the reaction cyclo[C(CH2CH3)CH2CH2CHCH]* → EtCpH* + H* on Ru(10-15), EtCpH: 1-ethylcyclopentadiene by RPBE//rev-vdW-DF2 → transition-state energy relative to the adsorbed reactant 0.18 eV
decomposition of adsorbed MoO(OH)Br<sub>2</sub> to adsorbed MoOBr<sub>2</sub> and adsorbed OH on the Mo(110) surface by RPBE//rev-vdW-DF2 (remark: further bonds break past the saddle) → transition-state energy relative to the adsorbed reactant 0.88 eV